{"formula": "NpP", "sg": "P6₃/mmc", "xc": "TM", "net magnetic moment [μB/atom]": 1.9}
{"formula": "Pb3MoO6", "sg": "C2/m", "xc": "HSE06 hybrid DFT", "volume [Å³/atom]": 16}